Q: What does r2SCAN give for SrLa2WO7 (P21/c)?
A: The lattice thermal conductivity along a at 300 K by the Boltzmann equation in r2SCAN is 2.41 W/(m K), the lattice thermal conductivity along b at 300 K by the Boltzmann equation in r2SCAN is 2.02 W/(m K), the lattice thermal conductivity along c at 300 K by the Boltzmann equation in r2SCAN is 2.27 W/(m K), the free path beyond which half of the heat is carried at 300 K by the Boltzmann equation in r2SCAN is 36.3 nm, the mean lattice thermal conductivity with one isotope of each element at 300 K by the Boltzmann equation in r2SCAN is 2.18 W/(m K) and the share of the heat-carrying phonons' scattering that is by four-phonon collisions at 300 K by the Boltzmann equation in r2SCAN is 4.6 %.

Q: What does Boltzmann equation in r²SCAN, with Sb's mass set to 74.9 give for Ga8SbAs7 (F-43m) (temperature: 300, mass of: Sb, mass: 74.9)?
A: The share of the heat-carrying phonons' scattering that is by four-phonon collisions at 300 K by the Boltzmann equation in r2SCAN, with one element's mass changed is 8.8 %, the free path beyond which half of the heat is carried at 300 K by the Boltzmann equation in r2SCAN, with one element's mass changed is 167.1 nm, the lattice thermal conductivity along a at 300 K by the Boltzmann equation in r2SCAN, with one element's mass changed is 29.80 W/(m K), the lattice thermal conductivity along b at 300 K by the Boltzmann equation in r2SCAN, with one element's mass changed is 29.80 W/(m K) and the lattice thermal conductivity along c at 300 K by the Boltzmann equation in r2SCAN, with one element's mass changed is 29.80 W/(m K).